Simulation summary

When InS [P63/mmc] is calculated with a learned potential, on slabs that it relaxed and DFT didn't, the Wulff-averaged surface energy from slabs optimized by a machine learning interatomic potential without DFT relaxation is 0.31 J/m^2, the area fraction of the dominant facet family in the Wulff shape (MLIP-relaxed slabs, no DFT relaxation) is 71 %, the flatness of the Wulff polyhedron based on surface slabs relaxed only with a machine-learned force field is 4.47, the equilibrium morphology elongation (slabs optimised with an ML potential, not with DFT) is 1 and the sphericity Ψ of the Wulff construction from slabs optimized with a machine-learned interatomic potential and not with DFT is 0.64.
When IrPt [No. 129] is calculated with r2SCAN, the mass density is 21.78 g/cm³, the formation energy ΔE_cp relative to the most competing phases is 15 meV atom⁻¹, the cohesive energy is 6.39 eV atom⁻¹ and the total DOS at the Fermi energy is 0.95 per eV per atom.
When ZrTiMoO7 [P21/c] is calculated with HSE06, the computed band gap E_g is 4.0 eV.
We ran r2SCAN+rVV10 on an α-mercury(II) iodide(001) slab [No. 137] and found that its E_vac − E_VBM is 6.3 eV.